First-principles data

Task: estimate the RPBE on rescaled PBEsol geometries result for a single B-step kink (close-packed step, triangular microfacet) on (111) of copper [Fm-3m] (unreconstructed, from the vicinal (17 19 9) surface with kinks 11.4 Å apart and terraces 7.3 Å wide) (remark: the same calculation in r2SCAN+rVV10 missed its lab check; not converged with the slab's thickness or the k-mesh).
Answer: average thermal kink spacing estimated at 25 °C for non-interacting kinks 10 nm